Simulation summary

| compound | symmetry | case | functional | remark | calculated E$_{gap}$ [eV] |
|---|---|---|---|---|---|
| intermetallic Ta$_{4}$Ir$_{5}$Bi$_{5}$ | I$\bar{4}$ | - | r2SCAN | - | 0.80 |
| ordered In$_{0.25}$Al$_{0.625}$Ga$_{0.125}$Te$_{0.5}$S$_{0.5}$ | Cm | (100) biaxial strain, ε = +1.2% | PBEsol+D3(BJ) | doubtful: the gap is so narrow that the bands may be crossed or inverted | 0.13 |